First-principles data

ordered BiSbSe1.5Te1.5 (space group C2/m); PBEsol (remark: doubtful: it includes the strain energy of another functional's geometry); formation energy referenced to the C2/m phases of Sb4Se3Te3 and Bi4Se3Te3: -1.428 meV/atom